oxidation in aqueous solution of the Si-Si bond in SiH(OH)-Si on an edge of a ten-silicon-atom cage capped with H, mimicking a (100) face, by H$_{2}$O$_{2}$ together with HF, microsolvated by 3 additional waters, 1 M etchant with its components preassociated, oxidation via a stepwise route; ωB97M-V/C-PCM//B3LYP-D4 (remark: this method missed its lab check; the change with temperature is unreliable); per-bond log10 TST rate (rate in s⁻¹) for 1 M preassociated etchant at T = 80 °C 0.3
the gas-phase ion-pair formation e⁻ + MoF5(NiPr2) → MoF5⁻ + NiPr2⁺ (rearranged) + e⁻; PBE0-D3(BJ)//ωB97X-D3(BJ) (remark: not checked against measurements); reaction threshold energy from thermochemistry at 0 K 3.36 eV
a free-standing (210) film of 12 cation layers cut from antipolar orthorhombic (Pbca) ZrO2, indexed on a 10.1 × 5.3 × 5.1 Å cell, bare; r2SCAN+rVV10 (remark: not checked against measurements); out-of-plane distance between metal-ion layers 1 and 2, numbered from each free surface and averaged over the two 1.296 angstrom; out-of-plane distance between metal-ion layers 2 and 3, numbered from each free surface and averaged over the two 2.236 angstrom; out-of-plane distance between metal-ion layers 3 and 4, numbered from each free surface and averaged over the two 1.498 angstrom; out-of-plane distance between metal-ion layers 4 and 5, numbered from each free surface and averaged over the two 2.100 angstrom; out-of-plane distance between metal-ion layers 5 and 6, numbered from each free surface and averaged over the two 1.555 angstrom; out-of-plane distance between metal-ion layers 6 and 7, numbered from each free surface and averaged over the two 2.079 angstrom
the reaction CH3OH* → CH2OH* + H* on Ir(111) precovered with 2.9 CH2CHCH2 per nm², 1.03 nm² cell; RPBE//rev-vdW-DF2 (remark: it binds differently on the clean surface); ΔE$_{TS}$ relative to the clean surface (gas-phase reference for both) 0.69 eV